DFT results

[r2SCAN+rVV10] α-cristobalite SiO2(101) with 4.9 Q³ silanols/nm², C atom (in C9H24HfN3O3; bonded to 2 H, N and C; one of 2 alike) of the adsorbed product of the step O-Hf(NEtMe)3* + O3 → O-Hf(NEtMe)2(NMeCHMe-OOOH)* (earlier: Hf(NEtMe)4 binds at O-H and loses NEtMe as HNEtMe), at a coverage of 0.61/nm² (remark: the product may have lower forms): r(C-H) = 1.10 Å, r(C-N) = 1.45 Å, r(C-C) = 1.52 Å, z − z(top heavy atom of the adsorbate-free surface) = 2.5 Å